Computed values

Calculations on MgInBr3 (Pnma) with r2SCAN+rVV10 yield a volumetric mass density of 4.47 g/cm3, an energy relative to competing phases of 4 meV per atom and a cohesive energy (E$_{coh}$) of 3.10 eV atom⁻¹.
Calculations on hexagonal CoZn$_3$ (P6$_3$/mmc) with r²SCAN yield a shear modulus of 56 GPa and a Young's modulus (Y) of 146 GPa.
With r²SCAN, we obtain for monoclinic Co$_3$Ni$_7$(310) (C2/m) a vacuum work function of 4.62 eV.
With r²SCAN, we obtain for rhombohedral LuScPtB$_3$C$_3$Bi (R3) a mean atomic volume of 14.7 A^3/atom.
Calculations on tetragonal Cu$_2$HgTiSe$_4$ (I$\bar{4}$2m) (temperature: 600, bands: hse06, carriers: holes, doping: 19) with strained cells' levels (r2SCAN, without spin-orbit coupling) yield a hole deformation potential Ξ$_h$ of 1.3 eV.
With r²SCAN, we obtain for Hg (Immm) a net magnetic moment μ of 0.00 μB per atom.
Calculations on orthorhombic ScZr$_2$Pd (Cmcm) with r²SCAN yield a current spin polarization (I$_{maj}$ − I$_{min}$)/(I$_{maj}$ + I$_{min}$) of 0.00 %, a lowest plasma frequency ω$_p$ along any direction of 2.64 eV, a maximum plasma frequency over all directions of 3.15 eV, a bulk resistivity times mean free path, ρ$_{0λ}$ of 17.6 10⁻¹⁶ Ω m², a resistivity × electron MFP, best axis of 13.7 10⁻¹⁶ Ω m² and a ρ$_{0λ}$ along the worst transport axis of 22.4 10⁻¹⁶ Ω m².
With HSE, we obtain for rhombohedral Ba$_2$Pr$_3$As$_4$Br (R$\bar{3}$m) (remark: 4f levels left out) a calculated smallest direct band-gap energy E$_g$,dir of 0.82 eV.
Calculations on cubic Ba$_2$ScIrO$_6$(210) (Fm$\bar{3}$m) with r²SCAN yield a vacuum work function of 3.39 eV.
With r²SCAN, we obtain for NaMgP (P63mc) a shear modulus of 33 GPa and a Young's modulus (Y) of 80 GPa.
Calculations on trigonal SrZr$_2$N$_3$ (P$\bar{3}$m1) with r²SCAN yield a ρ(300 K) for 8 nm × 8 nm wire from r2SCAN of 51.6 μΩ cm.
With the Bethe-Salpeter equation (on r2SCAN's bands, from G0W0's gap), we obtain for monoclinic BaPbV$_2$O$_7$ (P2$_1$/c) (gap: G0W0) a calculated E$_{opt}$ (lowest bright exciton, QP gap from G0W0) of 4.07 eV.